Computed values

With r2SCAN+rVV10, we obtain for GaN(10-10), with one NH2 on each top Ga and one H on each top N, after adsorbing 1.0 HCl per nm² (0.99 nm² cell) a highest occupied state of the slab's upper half relative to the vacuum level of -5.96 eV and a conduction band minimum of the slab's upper half relative to vacuum of -3.28 eV.
With RPBE//rev-vdW-DF2, we obtain for the reaction Ru(Me-amd)2(CO)2* → Ru(CH3NC(CH3)NCH2)(Me-amd)(CO)2* + H* on Ru(10-15) precovered with 11.8 H per nm² (1.69 nm² cell, Me-amd: N,N'-dimethylacetamidinate) (remark: it binds differently on the clean surface) a ΔEa,app (covered − clean), with gas-phase reference states of 1.98 eV.
With transition-state theory on rev-vdW-DF2//r2SCAN+rVV10, we obtain for the reaction O-H* + SnCl4 → O-SnCl3* + HCl (first ligand exchange) on (-111) surface of monoclinic HfO2, hydroxylated with 2.3 terminal and 2.3 bridging OH per nm² (slab area 1.31 nm² per cell) (remark: r2SCAN+rVV10 missed its lab check on barriers; a lower path may exist) a lg(r/s⁻¹) per vacant site for reaction from the gas phase at 400 °C and 1 Torr of 4.2, a log10 k for the surface reaction of the adsorbed reactant (k in s⁻¹, 100 °C) of -1.1, a log10 k for the surface reaction of the adsorbed reactant (k in s⁻¹, 200 °C) of 1.9, a log10 k for the surface reaction of the adsorbed reactant (k in s⁻¹, 300 °C) of 3.8 and a log10 k for the surface reaction of the adsorbed reactant (k in s⁻¹, 400 °C) of 5.2.
Calculations on a gain peak (mostly the bend of OH bonded to Hf and Si) in the infrared difference spectrum (after less before, reacting groups only, field normal to the surface, 20 cm-1 line width) of the step Al-O-H* + HfCl4 → Al-O-HfCl3* + HCl (earlier: AlMe3 monomer binds at O-H and loses Me as CH4, then H2O replaces the grafted group's Me with OH, releasing CH4 (twice)) on (101)-oriented alpha-cristobalite SiO2 with 4.9 Q3 Si-OH surface sites per nm² (supercell cross-section 1.6 nm²) with r2SCAN+rVV10 (remark: such values missed their lab check in r2SCAN+rVV10; the product may have lower forms) yield a harmonic wavenumber of 1171 cm⁻¹.